Relaxed structures from a DFT study of interstitial H in LaAlO3 (R-3c)

They can include metastable forms, forms that only their symmetry keeps from distorting, and reference structures, such as a clean host or a free molecule. Many lattices were held, and may come from another functional. Learned potentials proposed many of the starting structures, and made any amorphous part.

A supercell with the defect (16 Al, 1 H, 16 La and 48 O atoms, charge -1), relaxed in r2SCAN:
81
Lattice="0 -6.1994 8.7408 -5.3688 3.0997 8.7408 -5.3688 -3.0997 -8.7408" pbc="T T T"
La -5.367 -3.122 -5.461
O -6.71 -2.434 -3.353
O -5.202 -4.649 -3.283
O -4.026 -2.215 -3.205
Al -5.37 -3.101 -2.186
O -6.706 -3.989 -1.169
La -5.367 -6.204 -1.113
O -5.544 -1.557 -1.091
La -2.697 -1.554 -1.096
La -8.053 -1.54 -1.085
O -4.022 -3.773 -1.021
Al -2.685 -4.652 0.005
Al -10.733 0.001 0
Al -5.374 -0.001 0
O -6.715 -5.526 1.021
O -9.383 -0.861 0.996
O -4.03 -0.883 1.02
O -5.193 -7.742 1.091
O -7.873 -3.087 1.077
La -5.37 -3.095 1.113
O -2.5 -3.093 1.08
O -6.726 -0.647 1.144
O -4.031 -5.309 1.169
O -1.342 -0.663 1.171
Al -5.367 -6.198 2.186
Al -2.685 -1.553 2.189
Al -8.053 -1.545 2.18
O -9.526 -2.358 3.096
O -6.711 -7.084 3.205
O -3.994 -2.449 3.209
O -6.578 -2.144 3.245
La -8.074 -4.679 3.258
O -5.536 -4.65 3.283
La -2.692 -4.642 3.283
O -8.234 0.007 3.268
La -5.379 0.002 3.273
O -2.869 0.003 3.275
O -4.027 -6.865 3.353
O -1.372 -2.222 3.365
Al -2.685 -7.745 4.367
H -8.053 -3.1 4.37
Al -5.362 -3.099 4.371
Al -0.006 -3.1 4.37
Al -2.684 1.545 4.374
O -3.996 -3.977 5.376
O -6.699 0.68 5.385
O -7.872 -6.206 5.473
La -5.37 -6.177 5.461
O -2.499 -6.202 5.466
O -9.527 -4.055 5.496
O -1.374 -3.75 5.532
La -2.676 -1.558 5.458
La -8.033 -1.52 5.482
O -5.177 -1.547 5.459
O -4.021 0.883 5.545
O -6.58 -3.841 5.645
Al -8.053 -4.654 6.561
Al -2.684 -4.647 6.552
Al -5.36 0 6.556
O -9.381 -5.552 7.597
O -4.027 -5.537 7.57
O -6.695 -0.888 7.584
O -6.723 -5.338 7.745
O -1.339 -5.316 7.721
O -8.234 -3.113 7.664
La -5.379 -3.104 7.653
O -2.869 -3.107 7.66
O -4.017 -0.665 7.716
O -5.562 1.546 7.652
Al -2.684 -1.547 8.736
La -8.053 -4.659 9.826
O -5.175 -4.646 9.83
La -2.672 -4.645 9.836
O -6.72 -2.435 9.766
La -5.359 0.004 9.829
O -4.043 -2.211 9.897
Al -5.377 -3.1 10.926
O -6.716 -3.983 11.937
O -5.56 -1.553 12.022
O -4.038 -3.779 12.097
La -5.358 -3.102 14.209

A supercell with the defect (16 Al, 1 H, 16 La and 48 O atoms, charge -1), relaxed in HSE06:
81
Lattice="0 -6.1994 8.7408 -5.3688 3.0997 8.7408 -5.3688 -3.0997 -8.7408" pbc="T T T"
La -5.371 -3.127 -5.461
O -6.705 -2.46 -3.377
O -5.156 -4.652 -3.282
O -4.02 -2.195 -3.186
Al -5.369 -3.102 -2.187
O -6.708 -4.014 -1.189
La -5.371 -6.205 -1.119
O -5.583 -1.556 -1.095
La -2.703 -1.554 -1.096
La -8.055 -1.537 -1.084
O -4.023 -3.747 -1.002
Al -2.686 -4.652 0.005
Al -10.732 0.001 0
Al -5.375 -0.001 -0.001
O -6.715 -5.552 1.001
O -9.381 -0.884 0.975
O -4.029 -0.909 1.001
O -5.154 -7.743 1.093
O -7.833 -3.089 1.08
La -5.366 -3.094 1.117
O -2.459 -3.094 1.082
O -4.03 -5.286 1.188
O -6.727 -0.623 1.157
O -1.34 -0.641 1.188
Al -5.368 -6.197 2.186
Al -2.684 -1.554 2.189
Al -8.053 -1.547 2.181
O -9.536 -2.376 3.071
O -6.717 -7.105 3.185
O -3.993 -2.476 3.19
La -8.084 -4.686 3.255
O -5.581 -4.647 3.28
La -2.695 -4.641 3.283
O -6.571 -2.111 3.259
O -8.273 0.008 3.267
La -5.382 0.008 3.27
O -2.909 0.004 3.272
O -4.032 -6.839 3.375
O -1.375 -2.195 3.386
Al -2.686 -7.743 4.365
H -8.051 -3.101 4.371
Al -5.365 -3.098 4.371
Al -0.004 -3.101 4.368
Al -2.683 1.544 4.374
O -3.993 -4.005 5.353
O -6.692 0.659 5.362
O -7.833 -6.207 5.473
La -5.366 -6.173 5.459
O -2.46 -6.204 5.468
O -9.535 -4.089 5.48
O -1.376 -3.724 5.549
La -2.673 -1.559 5.457
La -8.022 -1.514 5.484
O -5.139 -1.549 5.462
O -4.015 0.903 5.564
O -6.57 -3.823 5.669
Al -8.053 -4.653 6.558
Al -2.684 -4.646 6.55
Al -5.357 0 6.555
O -9.38 -5.576 7.582
O -4.028 -5.559 7.552
O -6.695 -0.91 7.566
O -5.602 1.548 7.649
O -1.339 -5.291 7.739
O -8.273 -3.11 7.659
La -5.382 -3.105 7.656
O -2.909 -3.106 7.658
O -4.017 -0.639 7.736
O -6.726 -5.315 7.765
Al -2.683 -1.548 8.735
O -6.72 -2.461 9.744
La -8.052 -4.662 9.824
O -5.135 -4.648 9.831
La -2.665 -4.646 9.836
La -5.355 0.005 9.824
O -4.042 -2.19 9.914
Al -5.38 -3.1 10.925
O -6.722 -4.003 11.916
O -5.599 -1.551 12.018
O -4.046 -3.758 12.118
La -5.355 -3.108 14.21

A supercell with the defect (16 Al, 1 H, 16 La and 48 O atoms, charge -1), relaxed in PBEsol:
81
Lattice="0 -6.1994 8.7408 -5.3688 3.0997 8.7408 -5.3688 -3.0997 -8.7408" pbc="T T T"
La -5.372 -3.126 -5.461
O -6.711 -2.474 -3.38
O -5.142 -4.654 -3.278
O -4.026 -2.186 -3.187
Al -5.369 -3.102 -2.187
O -6.7 -4.023 -1.188
La -5.372 -6.206 -1.118
O -5.596 -1.552 -1.099
La -2.704 -1.552 -1.096
La -8.056 -1.536 -1.085
O -4.016 -3.732 -0.999
Al -2.686 -4.651 0.006
Al -5.374 -0.001 -0.001
O -6.722 -5.568 0.997
O -9.383 -0.898 0.971
O -4.032 -0.922 0.995
O -5.141 -7.747 1.097
O -7.821 -3.094 1.084
La -5.366 -3.094 1.116
O -2.447 -3.097 1.088
O -4.037 -5.277 1.186
O -6.729 -0.621 1.161
O -1.344 -0.634 1.188
Al -5.368 -6.198 2.185
Al -2.685 -1.553 2.189
Al -8.053 -1.549 2.183
O -9.528 -2.386 3.074
O -6.712 -7.113 3.185
La -8.084 -4.693 3.247
O -3.993 -2.481 3.19
O -5.595 -4.646 3.275
La -2.696 -4.642 3.281
O -6.576 -2.106 3.268
O -8.285 0.01 3.264
La -5.384 0.008 3.271
O -2.921 0.007 3.267
O -4.026 -6.825 3.378
O -1.37 -2.183 3.391
Al -2.686 -7.743 4.365
H -8.052 -3.1 4.369
Al -5.368 -3.099 4.371
Al -2.683 1.543 4.374
O -3.999 -4.017 5.348
O -6.696 0.648 5.36
O -7.821 -6.21 5.475
La -5.365 -6.173 5.459
O -2.448 -6.207 5.472
O -9.53 -4.093 5.47
O -1.375 -3.719 5.549
O -5.128 -1.551 5.466
La -2.672 -1.558 5.457
La -8.022 -1.507 5.492
O -4.02 0.911 5.562
O -6.579 -3.814 5.665
Al -8.053 -4.651 6.555
Al -2.684 -4.647 6.55
Al -5.357 0.001 6.556
O -9.377 -5.579 7.578
O -4.025 -5.566 7.551
O -6.688 -0.916 7.571
O -5.614 1.552 7.645
O -1.336 -5.278 7.744
O -8.285 -3.106 7.655
La -5.384 -3.104 7.657
O -2.922 -3.103 7.651
O -4.01 -0.625 7.737
O -6.723 -5.302 7.767
Al -10.732 -6.198 8.74
Al -2.683 -1.548 8.733
O -6.728 -2.476 9.743
La -8.05 -4.663 9.824
O -5.124 -4.652 9.835
La -2.665 -4.648 9.834
La -5.353 0.004 9.823
O -4.05 -2.184 9.909
Al -5.381 -3.101 10.924
O -6.717 -4.011 11.917
O -5.609 -1.549 12.014
O -4.041 -3.748 12.119
Al -5.369 -0.001 13.109
La -5.354 -3.108 14.208

A supercell with the defect (16 Al, 1 H, 16 La and 48 O atoms, charge -1), relaxed in RPBE:
81
Lattice="0 -6.1994 8.7408 -5.3688 3.0997 8.7408 -5.3688 -3.0997 -8.7408" pbc="T T T"
La -5.371 -3.123 -5.461
O -6.709 -2.462 -3.374
O -5.156 -4.653 -3.279
O -4.025 -2.193 -3.19
Al -5.369 -3.102 -2.187
O -6.704 -4.012 -1.184
La -5.371 -6.205 -1.115
O -5.584 -1.553 -1.097
La -2.701 -1.553 -1.096
La -8.055 -1.539 -1.086
O -4.02 -3.742 -1.002
Al -2.686 -4.652 0.004
Al -10.732 0.001 0
Al -5.374 -0.001 -0.001
O -6.717 -5.557 1
O -9.383 -0.889 0.977
O -4.03 -0.911 1
O -5.153 -7.746 1.095
O -7.832 -3.093 1.083
La -5.366 -3.095 1.113
O -2.459 -3.096 1.086
O -4.034 -5.287 1.183
O -6.727 -0.627 1.158
O -1.343 -0.642 1.184
Al -5.369 -6.197 2.186
Al -2.684 -1.553 2.188
Al -8.053 -1.549 2.183
O -9.525 -2.381 3.081
O -6.712 -7.107 3.188
O -3.995 -2.473 3.193
La -8.082 -4.682 3.255
O -5.582 -4.647 3.277
La -2.695 -4.643 3.282
O -6.579 -2.116 3.266
O -8.274 0.009 3.266
La -5.381 0.007 3.272
O -2.909 0.006 3.269
O -4.028 -6.837 3.373
O -1.37 -2.193 3.385
Al -2.686 -7.744 4.366
H -8.052 -3.1 4.369
Al -5.367 -3.099 4.371
Al -0.002 -3.101 4.369
Al -2.683 1.545 4.373
O -3.998 -4.007 5.354
O -6.696 0.657 5.365
O -7.832 -6.208 5.474
La -5.366 -6.177 5.46
O -2.46 -6.206 5.47
O -9.527 -4.084 5.473
O -1.374 -3.727 5.546
O -5.139 -1.55 5.464
La -2.674 -1.557 5.458
La -8.025 -1.518 5.484
O -4.019 0.903 5.559
O -6.581 -3.818 5.659
Al -8.053 -4.651 6.556
Al -2.684 -4.647 6.551
Al -5.359 0 6.555
O -9.379 -5.572 7.581
O -4.026 -5.558 7.555
O -6.692 -0.908 7.573
O -5.602 1.55 7.647
O -1.338 -5.289 7.739
O -8.274 -3.107 7.656
La -5.381 -3.104 7.656
O -2.909 -3.104 7.654
O -4.013 -0.635 7.733
O -6.723 -5.31 7.762
Al -2.683 -1.548 8.735
O -6.724 -2.465 9.747
La -8.051 -4.661 9.825
O -5.136 -4.65 9.834
La -2.667 -4.646 9.835
La -5.356 0.004 9.825
O -4.046 -2.192 9.908
Al -5.379 -3.1 10.925
O -6.718 -4.003 11.921
O -5.598 -1.55 12.016
O -4.042 -3.757 12.115
La -5.357 -3.107 14.209
